Calculated properties

| crystal | case | theory | remark | log k (base 10, k in s⁻¹) for the surface reaction from the adsorbed state at 400 °C |
|---|---|---|---|---|
| amorphous SiO2 with 4.1 OH per nm² | reaction [C2F3O2]* + MoO2Cl2 → Cl* + [C2F3O2]MoO2Cl at a full inhibitor layer of CF3COOH (bound by CF3COOH + OH* → C2O2F3* + H2O; 3.4 per nm²), 1.45 nm² cell, gas at 10 Pa | transition-state theory on optB88-vdW//r2SCAN+rVV10 | not checked against measurements; one patch of a glass that a learned potential made; the slab has a lower form; with estimated vibrations | -0.7 |